Task: estimate the DFT-r2SCAN result for CdO11V4 (space group C2/m).
Answer: G 50 GPa and elastic modulus 128 GPa

Task: estimate the DFT-r2SCAN result for Cu9Cd3GeSb3Se13 (space group R3).
Answer: G 20 GPa and elastic modulus 53 GPa

Q: What does DFT-r2SCAN give for MoGe (space group Pnma)?
A: The G is 93 GPa and the elastic modulus is 238 GPa.

Q: What does DFT-r2SCAN give for Mg6NiO9Zn2 (space group P-3m1)?
A: The G is 111 GPa and the elastic modulus is 275 GPa.

Q: What does r²SCAN+rVV10 give for In3O6Ta2 (space group P63/mcm)?
A: The G is 30 GPa and the elastic modulus is 81 GPa.

Task: estimate the DFT (LDA) result for AsLaO (space group Cmcm).
Answer: G 44 GPa and elastic modulus 112 GPa

Task: estimate the r²SCAN+U result for CuF6Sn (space group P-1).
Answer: G 19 GPa and elastic modulus 47 GPa

Q: What does DFT-r2SCAN give for CsLaNi6P6Sr (space group P4/nmm)?
A: The G is 38 GPa and the elastic modulus is 98 GPa.

Task: estimate the r²SCAN+rVV10 result for PbPdO2 (space group Imma).
Answer: G 20 GPa and elastic modulus 56 GPa

Q: What does r²SCAN+rVV10 give for HgS (space group C2/c)?
A: The G is 13 GPa and the elastic modulus is 34 GPa.

Q: What does DFT-r2SCAN give for S4SnSr3 (space group I-43m)?
A: The G is 28 GPa and the elastic modulus is 70 GPa.

Task: estimate the DFT-r2SCAN result for AuBPt2Yb (space group P4mm).
Answer: G 57 GPa and elastic modulus 153 GPa

Task: estimate the DFT-r2SCAN result for MgO4SrZn2 (space group Pmn21).
Answer: G 31 GPa and elastic modulus 85 GPa

Q: What does r²SCAN+U give for La2NiO6Ti (space group P21/m)?
A: The G is 82 GPa and the elastic modulus is 210 GPa.

Task: estimate the r²SCAN+rVV10 result for MgBeSe2 (space group I-42d).
Answer: G 30 GPa and elastic modulus 77 GPa

Task: estimate the DFT-r2SCAN result for Cu5PtZn3 (space group Imm2).
Answer: G 43 GPa and elastic modulus 119 GPa